DFT results

GGA-PBEsol run on MgAl (P2/m) finished: unit cell dimension a = 5.117 angstrom, length of lattice vector b = 2.979 angstrom, c = 7.686 angstrom, lattice angle β of the conventional cell = 99.21 deg
vdW-DF2 run on MoP₂(010) (Cmc2₁), 11.1 Å film finished: density of states N(E) averaged over approximately EF ± 0.2 eV = 0.261 states/eV per atom
r²SCAN run on Na6ZnSn2 (C2/m), (010) surface, 8.1 Å film (remark: doubtful: it includes the strain energy of another functional's geometry) finished: surface energy per unit area = 0.48 J m⁻²
LDA run on In₂Ga₄PAs₅ (Pm), Ti on the In site (next to 2 As and 2 P), 1 in 4 (remark: doubtful: it includes the strain energy of another functional's geometry) finished: ΔE_sub = 0.26 eV
GGA-PBE run on ZrN (P6₃/mmc) finished: unit cell dimension a = 3.194 angstrom, c = 5.495 angstrom, density = 7.199 g/cm³, ⟨dNN⟩ = 2.299 angstrom, minimum distance between any two atoms = 2.299 angstrom; vs measured: ZrN (cubic, Fm-3m): density = 7.32 g/cm³ (293 K)
PET-MAD-S 1.6 (machine-learned potential) run on Li₂PdGa(110) (F4̄3m), 10.6 Å film finished: surface energy per unit area = 0.95 J m⁻²
PET-OMAD-S+D3(BJ) (machine-learned potential) run on Cd₂TeS (P4̄m2) finished: highest Gamma-point phonon wavenumber of the calculated cell = 271.0 cm⁻¹, alloy formation enthalpy from the F4̄3m parent compounds CdS and CdTe = 31.96 meV atom⁻¹
GGA-PBE run on NiPt, (100) slab, about 9 Å thick ({111} on the underlying cubic axes), with Cu for the outermost Pt finished: work function φ = 4.87 eV